First-principles data

amorphous InGaZnO4, O atom (neighbours Ga at 1.79 Å (which has 4 O), Zn at 1.91 Å (4 O), Zn at 1.93 Å (4 O)), defect-free, quenched sample 5, 1 eV broadening, energy scale calibrated to ZnO's measured peak by r2SCAN with half a core hole (remark: such values missed their lab check; a learned potential made the glass) => O K-edge absorption onset at a cross section of 0.25 Mb 531.94 eV, center of gravity of the O K-edge absorption from 528 to 548 eV 538.97 eV, E_peak of the O K-edge absorption (single peak) 537.6 eV
amorphous 1:1:2 indium-gallium-zinc oxide, O atom (neighbours Zn at 1.99 Å (which has 4 O), In at 2.07 Å (5 O), In at 2.13 Å (6 O), Ga at 2.25 Å (5 O)), defect-free, quenched sample 3, 1 eV broadening, energy scale calibrated to ZnO's measured peak by r2SCAN with a full core hole (remark: such values missed their lab check; a learned potential made the glass) => O K-edge absorption onset at a cross section of 0.25 Mb 531.79 eV, center of gravity of the O K-edge absorption from 528 to 548 eV 538.51 eV, X-ray absorption peak energy Ep (O K edge, 1st of 2 peaks) 533.5 eV, energy of the 2nd of 2 peaks in the O K-edge XANES 539.9 eV